InY2AlN4 in P3m1 (P3m1 order with 30% unlike pairs) was studied in MACE-MPA-0 (machine-learned potential), where its mean atomic volume equals 16 Å3/atom.
Within PET-OMat-S (machine-learned potential), CuAu-ordered In0.5Ga0.5Sb is found to have a mean atomic volume of 33 Å3/atom.